Computed values

formula  symmetry  case  method  remark  result
lutetium monosilicide (LuSi)  Cmcm  (010) surface orientation, in-plane transport direction orthogonal to [001], no grain boundaries, purely diffuse surface scattering  r2SCAN + a Boltzmann size-effect model  not checked against measurements; its bulk resistivity comes from a calculation that missed its lab check  electrical resistivity as a 5 nm thin film at 295 K 88.6 μΩ·cm; electrical resistivity as a 10 nm thin film at 295 K 71.9 μΩ·cm; electrical resistivity as a 20 nm thin film at 295 K 62.4 μΩ·cm
B1 hafnium mononitride  -  orientation-averaged, single crystal, diffuse surface scattering (p = 0)  r2SCAN + a Boltzmann size-effect model  not checked against measurements; its bulk resistivity comes from a calculation that missed its lab check  electrical resistivity as a 5 nm thin film at 295 K 21.7 μΩ·cm; electrical resistivity as a 10 nm thin film at 295 K 18.3 μΩ·cm; electrical resistivity as a 20 nm thin film at 295 K 16.7 μΩ·cm; electrical resistivity as a 50 nm thin film at 295 K 15.9 μΩ·cm
Ti5Si3  P63/mcm  averaged over orientations, single crystal with fully diffuse surfaces  PBEsol + a Boltzmann size-effect model  not checked against measurements; its bulk resistivity comes from a calculation that missed its lab check  electrical resistivity as a 5 nm thin film at 295 K 70.9 μΩ·cm; electrical resistivity as a 10 nm thin film at 295 K 59.2 μΩ·cm; electrical resistivity as a 20 nm thin film at 295 K 53.6 μΩ·cm; electrical resistivity as a 50 nm thin film at 295 K 50.4 μΩ·cm
NiAs-type nickel bismuthide  P6_3/mmc  monocrystalline with (10-10) top facet, current flow along [-12-10], zero surface specularity  r2SCAN + a Boltzmann size-effect model  not checked against measurements; its bulk resistivity comes from a calculation that missed its lab check  electrical resistivity as a 5 nm thin film at 295 K 16.1 μΩ·cm; electrical resistivity as a 10 nm thin film at 295 K 13.0 μΩ·cm; electrical resistivity as a 20 nm thin film at 295 K 11.2 μΩ·cm
6R-CaSi2  R-3m  (10-11) top surface, current along [-12-10], single crystal with fully diffuse surfaces  r2SCAN + a Boltzmann size-effect model  not checked against measurements; its bulk resistivity comes from a calculation that missed its lab check  electrical resistivity as a 5 nm thin film at 295 K 66.4 μΩ·cm; electrical resistivity as a 10 nm thin film at 295 K 48.1 μΩ·cm; electrical resistivity as a 20 nm thin film at 295 K 37.7 μΩ·cm
C15 CuBe2  -  monocrystalline with (110) top facet, current flow along [1-10], zero surface specularity  r2SCAN + a Boltzmann size-effect model  not checked against measurements; its bulk resistivity comes from a calculation that missed its lab check  electrical resistivity as a 5 nm thin film at 295 K 13.6 μΩ·cm; electrical resistivity as a 10 nm thin film at 295 K 9.78 μΩ·cm; electrical resistivity as a 20 nm thin film at 295 K 7.44 μΩ·cm
CaRh2Ge2  I4/mmm  (001) surface orientation, in-plane transport direction orthogonal to [100], no grain boundaries, purely diffuse surface scattering  r2SCAN + a Boltzmann size-effect model  not checked against measurements; its bulk resistivity comes from a calculation that missed its lab check  electrical resistivity as a 5 nm thin film at 295 K 41.9 μΩ·cm; electrical resistivity as a 10 nm thin film at 295 K 30.2 μΩ·cm; electrical resistivity as a 20 nm thin film at 295 K 23.5 μΩ·cm
Au3Cd  Pm-3m  (001) surface orientation, in-plane transport direction orthogonal to [100], no grain boundaries, purely diffuse surface scattering  r2SCAN + a Boltzmann size-effect model  not checked against measurements; its bulk resistivity comes from a calculation that missed its lab check  electrical resistivity as a 5 nm thin film at 295 K 13.7 μΩ·cm; electrical resistivity as a 10 nm thin film at 295 K 10.2 μΩ·cm; electrical resistivity as a 20 nm thin film at 295 K 8.18 μΩ·cm
D0a MoNi3  -  top surface (111), transport along [10-1], monocrystalline, completely diffuse boundary scattering, cell chosen with a < b  r2SCAN + a Boltzmann size-effect model  not checked against measurements; its bulk resistivity comes from a calculation that missed its lab check  electrical resistivity as a 5 nm thin film at 295 K 78.8 μΩ·cm; electrical resistivity as a 10 nm thin film at 295 K 64.9 μΩ·cm; electrical resistivity as a 20 nm thin film at 295 K 57.7 μΩ·cm
NbRh3  P6_3/mmc  orientation-averaged, single crystal, diffuse surface scattering (p = 0)  r2SCAN + a Boltzmann size-effect model  not checked against measurements; its bulk resistivity comes from a calculation that missed its lab check  electrical resistivity as a 5 nm thin film at 295 K 20.5 μΩ·cm; electrical resistivity as a 10 nm thin film at 295 K 15.7 μΩ·cm; electrical resistivity as a 20 nm thin film at 295 K 13.2 μΩ·cm; electrical resistivity as a 50 nm thin film at 295 K 11.7 μΩ·cm
NiAs-type CuSn  -  monocrystalline with (10-11) top facet, current flow along [-12-10], zero surface specularity  r2SCAN + a Boltzmann size-effect model  not checked against measurements; its bulk resistivity comes from a calculation that missed its lab check  electrical resistivity as a 5 nm thin film at 295 K 14.0 μΩ·cm; electrical resistivity as a 10 nm thin film at 295 K 9.86 μΩ·cm; electrical resistivity as a 20 nm thin film at 295 K 7.62 μΩ·cm
fluorite-type AuGa2  -  monocrystalline with (111) top facet, current flow along [10-1], zero surface specularity  r2SCAN + a Boltzmann size-effect model  not checked against measurements; its bulk resistivity comes from a calculation that missed its lab check  electrical resistivity as a 5 nm thin film at 295 K 22.1 μΩ·cm; electrical resistivity as a 10 nm thin film at 295 K 16.1 μΩ·cm; electrical resistivity as a 20 nm thin film at 295 K 13.0 μΩ·cm